First-principles data

crystal  symmetry  method  energy of formation [eV/atom]
KSrMoF6  P-31c  r2SCAN+U  -3.31